Ga3O4 (Fd-3m, cubic) by PBE -> D_calc 5.680 g/cm3, average nearest-neighbor distance ⟨dNN⟩ 2.051 Å, lattice parameter along the a axis 8.613 Å, average first-shell bond length around the Ga site 2.051 Å
ordered Ge0.2Si0.8C (R3m, rhombohedral) by PBE -> D_calc 3.756 g/cm3, average nearest-neighbor distance ⟨dNN⟩ 1.903 Å, lattice parameter along the a axis 3.127 Å, c-axis lattice parameter 38.38 Å, ⟨d⟩ from the Ge site to its 4 NNs 1.958 Å
Li2BaSe2 (I4/mmm, tetragonal) by PBEsol -> D_calc 4.616 g/cm3, average nearest-neighbor distance ⟨dNN⟩ 2.719 Å, lattice parameter along the a axis 4.082 Å, c-axis lattice parameter 13.35 Å, ⟨d⟩ from the Li site to its 4 NNs 2.547 Å
HfPbO3 (P4mm, tetragonal) by PBEsol -> D_calc 10.28 g/cm3, average nearest-neighbor distance ⟨dNN⟩ 2.134 Å, lattice parameter along the a axis 4.098 Å, c-axis lattice parameter 4.172 Å, smallest separation between any lead atom and another atom 2.572 Å